{"compound": "Y2Fe3Co", "space_group": "R-3m, No. 166", "method": "r2SCAN", "ratio of absorption cross-section to particle volume for a small sphere suspended in water at wavelengths of 400 to 700 nm [μm²/μm³]": 16, "ratio of absorption cross-section to particle volume for a small sphere suspended in water at wavelengths of 700 to 1350 nm [μm²/μm³]": 4.0}
{"compound": "Nb4AuSnC2", "space_group": "P-6m2, No. 187", "method": "r2SCAN", "occupation n_4d per Nb atom": 4.1, "EF-referenced center of mass of the occupied Nb 4d partial DOS [eV]": -3.20, "occupation n_5d per Au atom": 9.5, "EF-referenced center of mass of the occupied Au 5d partial DOS [eV]": -4.69, "occupation n_5s per Sn atom": 1.4, "EF-referenced center of mass of the occupied Sn 5s partial DOS [eV]": -8.07}
{"compound": "Ta6Mo2Os", "space_group": "C2/m, No. 12", "method": "r2SCAN", "maximum ρλ over the transport axes [×10⁻¹⁶ Ω m²]": 16.5}
{"compound": "(H3O)NO3·2H2O", "space_group": "P212121, No. 19", "method": "r2SCAN+rVV10 shifted to the HSE06 gap", "refractive index along the a axis at 589 nm": 1.44, "refractive index nb at 589 nm": 1.60, "n (E ∥ c, λ = 589 nm)": 1.61}
{"compound": "NbS2", "space_group": "P-6m2", "method": "r2SCAN+rVV10", "volume per atom [Å3/atom]": 19.6}
{"compound": "SrIrF5", "space_group": "C2/c, No. 15", "method": "r2SCAN shifted to the HSE06 gap", "refractive index nb at 589 nm": 1.54, "index of refraction for 589 nm light polarized perpendicular to the bc-plane": 1.56, "n (E ∥ c, λ = 589 nm)": 1.68}
{"compound": "SrCaSb", "space_group": "I4/mmm", "method": "r2SCAN+rVV10", "energy separation ΔE to the next valence band [eV]": 1.69}
{"compound": "CsK2GaBr4", "space_group": "Cmcm", "method": "r2SCAN+rVV10", "Ga–Br nearest-neighbor distance [Å]": 2.83, "K–Br nearest-neighbor distance [Å]": 3.20, "Cs–Br nearest-neighbor distance [Å]": 3.57}
{"compound": "HfZr3Bi4", "space_group": "Pmmn, No. 59", "method": "r2SCAN+rVV10", "density of states at the Fermi energy including spin-orbit interaction [per eV per atom]": 0.59}
{"compound": "Ca3Pt4As4", "space_group": "Pmmm, No. 47", "method": "r2SCAN", "computed energy gap [eV]": 0.00}
{"compound": "Ca2PdPt4Ga3", "space_group": "P-4m2, No. 115", "method": "r2SCAN", "lightness (L*)": 79, "CIE a*": 1, "CIE 1976 b* coordinate": 4, "CIE 1976 a,b chroma": 4}
{"compound": "La2Pt6P3", "space_group": "I41/amd, No. 141", "method": "r2SCAN", "lightness (L*)": 72, "CIE a*": 4, "CIE 1976 b* coordinate": 3, "CIE 1976 a,b chroma": 5}
{"compound": "MoO(PO4)", "space_group": "Cc", "method": "r2SCAN+U", "mh* (27° from a) [mₑ]": 4.6, "mh at 27° to the (001) plane normal [mₑ]": 11, "mh* (∥ b) [mₑ]": 18}
{"compound": "FeRh2Se4", "space_group": "C2/m, No. 12", "method": "r2SCAN", "energy above the hull (EAH) [meV atom⁻¹]": 41, "atomization energy per atom [eV atom⁻¹]": 4.11, "theoretical density [g cm⁻³]": 7.18}
{"compound": "NaLi2TlF6", "space_group": "R3, No. 146", "method": "r2SCAN", "Vzz(Na) [×10²¹ V/m²]": 0.63, "asymmetry parameter η of the Na EFG tensor": 0.00, "Na quadrupolar coupling magnitude [MHz]": 1.59, "highest Na NQR frequency [MHz]": 0.793, "Vzz(Tl) [×10²¹ V/m²]": 8.37, "asymmetry parameter η of the Tl EFG tensor": 0.00}
{"compound": "Tl2MgV3F12", "space_group": "C2/m", "method": "r2SCAN+U", "computed band gap including spin-orbit coupling [eV]": 0.00}
{"compound": "Y3RuGa3Si2", "space_group": "P-62m, No. 189", "method": "r2SCAN", "reflectance dip wavelength [nm]": 540, "reflectance R(λ_dip) [%]": 45}
{"compound": "C20H13ClO3", "space_group": "P-1, No. 2", "method": "r2SCAN+rVV10", "energy separation ΔE to the next valence band [eV]": 0.00}
{"compound": "Zr3Cu4Ga4", "space_group": "Immm, No. 71", "method": "r2SCAN", "unscreened Drude plasma frequency ħω_p [eV]": 3.28, "smallest principal Drude plasma energy ħω_p [eV]": 3.00, "lowest volume plasmon energy Ep [eV]": 15.53, "opaque-surface solar absorptance α_sol [%]": 45, "luminous transmittance of a 10 nm thick film [%]": 24, "spectral width of the hyperbolic regime [eV]": 0.00}
{"compound": "LaIrGeO", "space_group": "P4/nmm", "method": "r2SCAN", "occupation n_4s per Ge atom": 1.5, "EF-referenced center of mass of the occupied Ge 4s partial DOS [eV]": -8.64, "occupation n_4p per Ge atom": 2.7, "EF-referenced center of mass of the occupied Ge 4p partial DOS [eV]": -3.19, "occupation n_2p per O atom": 4.7, "EF-referenced center of mass of the occupied O 2p partial DOS [eV]": -3.79}
{"compound": "YMg14Ni", "space_group": "Amm2, No. 38", "method": "r2SCAN", "ratio of absorption cross-section to particle volume for a small sphere suspended in water at wavelengths of 400 to 700 nm [μm²/μm³]": 9.8, "ratio of absorption cross-section to particle volume for a small sphere suspended in water at wavelengths of 700 to 1350 nm [μm²/μm³]": 2.0}
{"compound": "ZrV2Al4", "space_group": "I4/mmm, No. 139", "method": "r2SCAN", "mean interband ε″ (800–2500 nm)": 29}
{"compound": "FrAlO2", "space_group": "Fd-3m, No. 227", "method": "r2SCAN", "electron effective mass for density of states calculations [mₑ]": 0.29, "effective density of states for electrons at room temperature [per cm³]": 3.8e+18, "E_CB2 − E_CB1 [eV]": 1.88, "effective hole mass [mₑ]": 2.0, "m*_DOS,h [mₑ]": 10, "effective density of states in the valence band at room temperature [per cm³]": 8e+20}
{"compound": "AgIrO4", "space_group": "P-1, No. 2", "method": "r2SCAN", "C44 [GPa]": 47.6, "C55 [GPa]": 24.4, "C66 [GPa]": 59.8, "C14 [GPa]": 2.0, "C15 [GPa]": -16.0, "C16 [GPa]": -13.9}